Simulation summary

- HfO2(-111) (monoclinic, hydroxylated, 2.3 terminal OH nm⁻² + 2.3 bridging OH nm⁻²), surface Hf atom (bonded to 6 O, and to F of the adsorbate; 1.5 Å below the adsorbate-free surface's top heavy atom; one of 3 alike) beside the adsorbed product of the step O-H* + MoF6 → O-MoF5* + HF, 0.76 nm⁻² coverage: r2SCAN+rVV10 (remark: the product may have lower forms) distance from Hf to its nearest bonded O neighbour 2.03 Å, longest Hf-O bond distance 2.33 Å, Hf–F bond length to the adsorbate 2.09 Å